[RPBE//r2SCAN+rVV10] bare (110)-oriented rutile GeO2 surface, etch step *Ge + *OH + HCl(g) → *Ge-Cl + H2O(g) (HCl turning OH into H2O; once the site has reacted with 1 HCl), periodic slab with a lateral area of 1.07 nm² (remark: not checked against measurements; a better way to the gas may need less; sensitive to the slab's thickness): desorption energy of the gas-phase product = 1.16 eV
[HSE06 on r2SCAN geometries] amorphous In-Ga-Zn oxide (In:Ga:Zn = 4:1:1), O atom (bonded to 1 In and 2 Ga; 2.76 Å from the defect) at an O vacancy holding one H (charge +1; as H on metal; the missing O was bonded to 2 In and 1 Ga; nearest metals Ga at 1.7 Å, In at 2.4 Å, In at 2.6 Å, In at 3.3 Å and In at 3.6 Å) (remark: such values missed their lab check; a learned potential made the glass): ¹⁷O quadrupole coupling C_Q (eQV_zz/h) = 4.77 MHz
[r²SCAN] ordered Hf0.5Zr0.5O2 (Pc), C(O)–La(Hf) pair, ordered phase of the alloy, minimum-energy defect configuration at each q (remark: not checked against measurements): relaxation volume ΔV_rel of the +1 charge state, Fermi energy at the valence band edge = 16.9 Å3, V_rel (q = +1, EF = CBM) = 19.0 Å3, slope of defect formation energy vs. (001) biaxial tensile strain, charge state +1, Fermi level at VBM = -418 meV/%, slope of defect formation energy vs. tensile strain, uniaxial stress along [100], charge +1, Fermi level at the valence band edge = -249 meV/%
[r2SCAN+rVV10 on r2SCAN geometries] MoS2 in the monolayer limit, one impact of a neutral 25 eV Ar atom, 0° incidence, targeted 0.1 Å from the highest atom, which is S, passing 0.10 Å from S level with the top and 1.73 Å from Mo 1.6 Å under the top, 0 K slab, when the force on the projectile peaks (remark: not checked against measurements; one trajectory, not a mean): potential energy relative to the slab at rest and the projectile at infinity = 12.31 eV
[r2SCAN+rVV10 with PBEsol's Born charges and ε∞] perovskite BaTiO3 with 2 Na for Ba and 2 Nb for Ti in 8 formula units, one quasi-random cell, stress-free, space group Cm, pseudocubic axes a ≤ b ≤ c, single domain at 0 K and fixed strain (remark: this method missed its lab check; seems to include a switch that may be irreversible; the cell is polar, so this may be a frozen ferroelectric's response; its force constants are noisier than usual): P_ind along b at 1 MV/cm (softer field polarity) = 29.60 μC/cm², energy stored per unit volume in a 1 MV/cm field along the softer of the ±b directions = 4.20 J/cm³
[harmonic transition-state theory on rev-vdW-DF2] reaction CuCl* + H* → Cu* + HCl* on Al-terminated θ-CuAl2(001) precovered with 19.2 H per nm², simulation cell of 1.46 nm² in the surface plane (remark: this method missed its lab check on clean surfaces' barriers; the surface itself rearranges; the layer rearranges into a higher form than its reference, and a lower one may exist): log10 of the forward reaction rate per site in s⁻¹ at unit coverages and 200 °C = -10.3, log10 of the forward reaction rate per site in s⁻¹ at unit coverages and 300 °C = -6.2, log10 of the forward reaction rate per site in s⁻¹ at unit coverages and 400 °C = -3.3, log10 of the reverse rate constant in s⁻¹ at 300 °C, per site at unit coverages = 4.0
[HISS] zinc blende indium phosphide, point defect Mo(In), total spin moment of 2 μB in the +1 charge state and 1 μB in the 0 charge state: ΔQ (+1/0) = 1.40 amu^½ Å, largest atom displacement on changing charge state, +1/0 = 0.04 Å
[optB88-vdW on rev-vdW-DF2 geometries] clean Ag(111), ordered monolayer of the alkyne C6H10 (R-C≡CH → RCC* + ½ H2, R = butyl), packing density 4.63 molecules/nm², 1 per supercell (remark: not checked against measurements): reaction energy per molecule relative to the uncoated surface and gas-phase molecules (negative = favorable) = -0.46 eV
[r2SCAN+rVV10] clean Al(111), band of the antisymmetric Mo-C stretch of C bonded to Mo and O (3 modes per cell) at the reacting site after the step Mo(CO)6 → Mo(CO)5* + CO*, lateral cell size 1.1 nm² (remark: the product may have lower forms): avg. bond length (stretching bonds) = 2.050 Å, axial component of the bond's Cartesian interatomic force constant = 4.5 eV/Å²
[LAK on r2SCAN geometries] amorphous Ga-Zn oxide (Ga:Zn = 1:1), Zn atom (bonded to 4 O; 3.93 Å from the defect) at an O vacancy (charge 0; the missing O was bonded to 1 Ga and 2 Zn; nearest metals Ga at 1.4 Å, Zn at 1.5 Å, Zn at 1.8 Å, Ga at 3.3 Å and Ga at 3.4 Å) (remark: such values missed their lab check; a learned potential made the glass; the sign means little, as η is near 1): QCC C_Q for Zn-67 = -7.9 MHz
[GGA-PBEsol] Al2Ti (Cmmm), chemical (antisite) disorder, long-range order parameter S = 0.74 (S = 1 fully ordered, S = 0 fully random), ferromagnetic starting moments (remark: relaxed without spin): minimum Ti–Ti nearest-neighbor distance = 2.67 Å, minimum Ti–Al nearest-neighbor distance = 2.67 Å, minimum Al–Al nearest-neighbor distance = 2.67 Å
[LAK on r2SCAN geometries] non-crystalline In–Ga–Zn oxide with [In]:[Ga]:[Zn] = 1:3:2, O atom (bonded to 1 In, 1 Ga and 1 Zn; 3.90 Å from the defect) at an O vacancy holding one H (charge +1; as H on metal; the missing O was bonded to 2 Ga and 2 Zn; nearest metals Zn at 1.7 Å, Ga at 1.9 Å, Ga at 2.3 Å, Zn at 2.4 Å and Ga at 3.4 Å) (remark: such values missed their lab check; a learned potential made the glass): ¹⁷O quadrupole coupling C_Q (eQV_zz/h) = 6.27 MHz
[HSE] α-alumina (R-3c), point defect As(Al), total spin moment of 0 μB in the 0 charge state and 1 μB in the -1 charge state (remark: such values missed their lab check): PL band width W(0 K) for hole capture by the -1 state = 0.61 eV
[PBEsol ΔSCF on r2SCAN geometries] zinc-blende GaAs (F-43m), Si on As's site next to interstitial Li, charge 0, atom: Li with 1 Si at 2.46 Å, 3 As at 2.52 Å and 6 Ga at 2.80 to 2.91 Å, part of the defect (remark: such values missed their lab check, which had only other elements; one k-point can split like atoms by about 0.3 eV; less sure, as charge may have moved towards the hole): Li 1s XPS chemical shift vs. Li on the Ga site (q = -2) = 2.36 eV
[TASK on r2SCAN geometries] MgZnO2:Zr (Pmc2₁, No. 26) with Zr substituting for 3.12% of the Mg (6.6×10²⁰ cm⁻³), ordered alloy supercell, periodic charge-neutral doping, pristine r2SCAN lattice constants, SOC not included (remark: not checked against measurements): energy shift of the top of the valence band on doping, with the cores of the host atoms lined up = -0.008 eV, unfolded spectral weight of the valence band maximum = 90 %, zirconium character of the valence band edge = 0.0 %, doping-induced conduction band edge shift (aligned at the host cores) = -0.151 eV, unfolded weight at the conduction band edge Ec = 98 %, Zr character of the CBM = 1.0 %
[HSE] wurtzite gallium nitride, Mn(Ga)–Si(Ga) pair, most stable configuration of each charge state (remark: the pair may not be bound; not checked against measurements): algebraically smallest eigenvalue of Pij, the elastic dipole tensor, in the +2 charge state with EF at the valence-band edge (positive if the crystal expands) = -11.7 eV, P2 (principal elastic dipole components ordered P1 ≤ P2 ≤ P3, positive = expansive), q = +2, EF = E_VBM = -5.9 eV, highest principal component of the elastic dipole tensor, P_max (charge state +2, Fermi level at the valence band maximum, positive for expansion of the host) = 0.7 eV
[r²SCAN] amorphous Ga-Zn mixed oxide with a molar Ga-to-Zn ratio of 2:1, O atom (bonded to 2 Ga and 1 Zn; 2.73 Å from the defect) at interstitial H (charge +1; as a hydroxyl; nearest metals Zn at 2.3 Å, Ga at 2.4 Å, Zn at 2.8 Å, Ga at 3.0 Å and Ga at 3.1 Å) (remark: not checked against measurements; a learned potential made the glass; without the cell's charged background, about 0.2 eV higher per unit of positive charge; with the core hole its sign may differ): O 1s BE shift (initial state only) vs. mean O BE of the defect-free film = 0.09 eV, initial-state ΔBE(O 1s) vs. the same atom without the defect = 0.09 eV
[PBEsol ΔSCF on HSE06 geometries] SiO2 on Si0.5Ge0.5(001) strained to Si, O atom (bonded to 2 Si at 1.63 to 1.65 Å with an angle of 132°; 3.3 Å from the defect's centre; 1.8 Å into the amorphous SiO2 from the interface) at an O vacancy (charge 0; 0.4 Å into the Si0.5Ge0.5 from the interface) in a stack (remark: atoms' shifts narrowly missed their lab check; one small model of the interface; the alloy is an ordered stand-in): EB − ⟨EB⟩ for O 1s (average taken inside the amorphous SiO2 without the defect) = -0.79 eV, initial-state contribution to the O 1s core-level shift relative to the mean line position inside defect-free amorphous SiO2 = 0.06 eV, final-state contribution to the O 1s core-level shift relative to the mean line inside defect-free amorphous SiO2 = -0.85 eV
[one-shot HSE06 on r2SCAN+rVV10 orbitals and geometries] a free-standing (011) film of 8 cation layers cut from polar orthorhombic (Pca21) ZrO2, polar axis c, with 1 × (NH2⁻ added on the positive face and H⁺ added on the negative face) per 38 Å² cell (remark: not checked against measurements; the bare film is only metastable; sensitive to the arrangement of H): IP − IP_bare (each from the bulk valence band edge and averaged over both faces) = 0.35 eV
[r2SCAN+rVV10] (2×1) phase of Cl-covered Ge(001), reaction BH3(g) + Cl* → BH2* + HCl(g) (exchange with a surface group; the two bonds swap partners) at a surface Ge atom, 2.56 nm² slab cell: B-Ge bond length of the newly formed bond in the product = 2.11 Å
[HSE06 on r2SCAN geometries] silica, Si knock-on, α-quartz prototype, PKA CN = 4 (O), N = 180 atoms, T = 0 K, v0 along [0.27 -1 0.73 -0.64], 49° to a PKA→neighbor bond, impact parameter b = 1.2 Å for O 3.3 Å downrange, E_PKA = 35.7 eV, single run (remark: not checked against measurements): stored energy of the relaxed damage = 5.74 eV
[harmonic transition-state theory on RPBE//rev-vdW-DF2] CH2CHCH(ads) → C2H2(ads) + CH2(ads) on mixed-terminated (Co/Si) CoSi2(110): log10(k1/s⁻¹), forward step, T = 200 °C = -0.1, log10(k1/s⁻¹), forward step, T = 300 °C = 2.2, log10(k1/s⁻¹), forward step, T = 400 °C = 3.9, log10 of the reverse rate constant in s⁻¹ at 300 °C, per site at unit coverages = 1.9
[RPBE ΔSCF on r2SCAN+rVV10 geometries] clean W(110), Cl atom (bonded to 3 W of the surface) of reacted TaCl5 (split into Cl4Ta (on W) and Cl (on W)), adsorbate coverage of 0.88 per nm² (remark: not checked against measurements; other products may be lower): ΔEB(Cl 2p3/2) + Φ(adsorbate-free surface), relative to the average over 5 Cl bonded to Ta in gaseous TaCl5 = -1.61 eV
[binary-encounter-Bethe (BEB) theory on G0W0 levels//ωB97X-D3(BJ)] gaseous CH2ClBr, name: bromochloromethane (remark: not checked against measurements): total EI cross section (100 eV) = 9.84 Å², total EI cross section (200 eV) = 7.51 Å², total EI cross section (500 eV) = 4.26 Å², total EI cross section (1000 eV) = 2.55 Å²